## orthorhombic Cu2BiSbS2Cl4 (Amm2, #38)
LDA (VWN) results
calculated smallest valence-to-conduction band gap at the same k-point: 0.513 eV

## orthorhombic strontium pyrotantalate (Cmcm, #63)
DFT-PBEsol results
calculated smallest valence-to-conduction band gap at the same k-point: 2.870 eV
experiment: band gap = 4.6 eV (powder)

## orthorhombic ScAgSnS4 (Imma, #74)
DFT-HSE06 results
calculated smallest valence-to-conduction band gap at the same k-point: 0.967 eV

## rhombohedral perovskite potassium metaniobate, +2% biaxial strain in the (10-10) plane
GW (G₀W₀@LDA) results
calculated smallest valence-to-conduction band gap at the same k-point: 4.646 eV

## scheelite-type calcium wolframate
DFT-HSE06 results
calculated smallest valence-to-conduction band gap at the same k-point: 5.740 eV

## triclinic Cu2HgSiS2TeSe (P1, #1), -3% biaxial strain in the (001) plane
optPBE-vdW results
calculated smallest valence-to-conduction band gap at the same k-point: 0.432 eV

## rhombohedral In2Ga5P7 (R3m, #160)
HLE16 results
calculated smallest valence-to-conduction band gap at the same k-point: 1.500 eV

## monoclinic C14H8S2 (P21/c, #14), at 2 GPa
HSE06+D3 results
calculated smallest valence-to-conduction band gap at the same k-point: 3.185 eV
harmonic mean of the directional hole effective masses: 1.925 m_0